First-principles data

- Na5LiCl4Br2 (C2): GGA-PBEsol transverse elastic wave velocity in the polycrystal 2.357 km s⁻¹, Debye temperature derived from elastic moduli 276.4 K
- ordered Ga0.2In0.8Sb (Imm2): PET-OMAD-S (machine-learned potential) transverse elastic wave velocity in the polycrystal 1.897 km s⁻¹, Debye temperature derived from elastic moduli 195.7 K